Hf6GaAs2 (P3) was studied in DFT-r2SCAN, where its calculated band gap equals 0.0 eV.
MgPt2 (Pnma) was studied in DFT-PBEsol, where its elastic Debye temperature equals 305.3 K.
Within DFT-PBEsol, Fe3Pt4Al (Pmmm) is found to have a bulk modulus of 223 GPa.
Sr2ScIn3O8 (R-3m) (at the lattice parameters of Sr2In3GaO8) was studied in DD-r2SCANH, where its calculated band gap equals 4.9 eV.